First-principles data

TlBa$_2$PaO$_6$ (space group No. 12); r2SCAN; formation energy with respect to competing phases: -38 meV atom⁻¹
KCrTe$_2$ (space group No. 166); r2SCAN; DOS effective mass of electrons m$_{de}$: 0.88 m₀; m*$_e$ along the lightest axis: 0.35 m₀; maximum directional electron effective mass: 0.67 m₀; vertical energy gap from the conduction band edge to the next band up: 1.05 eV; m*$_{DOS}$,h: 0.96 m₀; smallest principal effective mass of holes: 0.50 m₀
NaScAs$_2$O$_7$ (space group No. 5), spin-paired calculation; r2SCAN; enthalpy of formation: -2.12 eV atom⁻¹
Rb$_3$LuGe$_3$O$_9$ (space group No. 5); r2SCAN; density ρ: 4.57 g/cm³; formation energy with respect to competing phases: 1 meV atom⁻¹; cohesion energy: 4.96 eV atom⁻¹
LiBa$_2$Au (space group No. 38); r2SCAN; density ρ: 5.35 g/cm³; formation energy with respect to competing phases: 42 meV atom⁻¹; cohesion energy: 2.66 eV atom⁻¹; N(E$_F$): 0.80 per eV per atom
fluorite-type PtGa2 (space group Fm-3m); r2SCAN; enthalpy of formation: -0.63 eV atom⁻¹
Ti$_2$AsPo$_2$ (space group No. 166); r2SCAN; ħω_p (r²SCAN): 2.88 eV; line resistivity at 8 nm linewidth and 300 K (square cross-section, r2SCAN): 61.0 μΩ cm; electrical resistivity due to phonon scattering at 77 K, calculated with Ziman's formula and the r2SCAN functional: 8.78 μΩ cm; phonon-limited (1/ρ)(dρ/dT) at T = 300 K from r2SCAN: 0.37 % per K; Drude relaxation time at 300 K (r2SCAN): 9.5 fs; electrical resistivity anisotropy ratio (max/min): 7.02
Yb$_2$Pb (space group No. 194); PBEsol; average linear CTE at 300 K from full quasi-harmonic PBEsol calculations: 22.9 ppm/K; PBEsol percentage of the other modes' thermal expansion cancelled at 300 K by phonons that stiffen on expansion: 0.0 %; PBEsol adiabatic pressure derivative of temperature (∂T/∂p)_S at 300 K: 11.8 K/GPa
Lu$_2$Rh (space group No. 139); r2SCAN, from the optical spectrum; conduction-electron plasma energy: 4.63 eV
BiZnF6 (space group R-3); r2SCAN+rVV10; minimum plasma frequency over polarization directions: 1.74 eV; flat-surface absorptance averaged over the solar spectrum: 81 %; plasmonic figure of merit −ε′/ε″ at 633 nm: 0.00; 633 nm reflectivity: 20 %
K$_2$HfS$_2$F$_2$ (space group No. 12), start: r²SCAN; GW (G0W0 from r2SCAN); calculated E$_g$: 3.89 eV
RbAgAu (space group No. 129); vdW-DF3-opt2; total magnetic moment per atom: 0.00 μ_B/atom
RbCd$_2$As$_2$H (space group No. 107); r2SCAN; enthalpy of formation: -0.30 eV atom⁻¹
InTiNbN$_4$ (space group No. 46); r2SCAN; mean atomic volume: 12.4 Å³ per atom
Mg$_6$PdCd$_2$ (space group No. 189); PBEsol; ρ(300 K): 8.2 μΩ cm
LiSr2TcO6 (space group I4/m); r2SCAN; mean atomic volume: 12.0 Å³ per atom